Computed values

Rh2AgSn2, film, in (100) orientation,, about 11 Å thick (on the ordered crystal's own axes)
functional: DFT-PBEsol
work function: 4.54 eV

PtNi2Al3 (space group P4/mmm, no. 123), Ga_Al (14-fold site), 1 in 12
functional: DFT-PBEsol
density of states within about 0.4 eV of the Fermi level: 0.405 states/eV per atom

Ta4Nb2TiC7 (space group Cm), neutral Ta-on-Nb antisite (site 2 of 2), 42-atom cell
functional: optB88-vdW
remark: doubtful
density of states within about 0.4 eV of the Fermi level: 0.343 states/eV per atom

ScMnRh2 (space group Fm-3m, no. 225)
functional: DFT-PBEsol
elastic Debye temperature: 395.6 K